DFT results

We ran r2SCAN+rVV10 on Mo2Te3Se (Pm) and found that its absorption of a small sphere in water (400 to 700 nm) is 6.4 μm²/μm³ and its absorption of a small sphere in water (700 to 1350 nm) is 3.6 μm²/μm³.
We ran r²SCAN on Ca2IrGe2 (P4/mbm) and found that its absorption of a small sphere in water (400 to 700 nm) is 14 μm²/μm³ and its absorption of a small sphere in water (700 to 1350 nm) is 5.0 μm²/μm³.
When YNi3Si2 (P63/mmc) is calculated with r²SCAN, the absorption of a small sphere in water (400 to 700 nm) is 24 μm²/μm³ and the absorption of a small sphere in water (700 to 1350 nm) is 5.6 μm²/μm³.
When Pd4AuSn (C2/m) is calculated with r²SCAN, the absorption of a small sphere in water (400 to 700 nm) is 21 μm²/μm³ and the absorption of a small sphere in water (700 to 1350 nm) is 4.7 μm²/μm³.
When pyrite-type gold diantimonide is calculated with r²SCAN, the absorption of a small sphere in water (400 to 700 nm) is 9.7 μm²/μm³ and the absorption of a small sphere in water (700 to 1350 nm) is 3.9 μm²/μm³.
We ran r²SCAN on Pd2Pt3Ga (C2/m) and found that its absorption of a small sphere in water (400 to 700 nm) is 16 μm²/μm³ and its absorption of a small sphere in water (700 to 1350 nm) is 3.2 μm²/μm³.
When LaRh2AsP (P4/nmm) is calculated with r²SCAN, the absorption of a small sphere in water (400 to 700 nm) is 17 μm²/μm³ and the absorption of a small sphere in water (700 to 1350 nm) is 7.0 μm²/μm³.
When Ba3Mg4Ag2 (C2/m) is calculated with r²SCAN, the absorption of a small sphere in water (400 to 700 nm) is 35 μm²/μm³ and the absorption of a small sphere in water (700 to 1350 nm) is 6.0 μm²/μm³.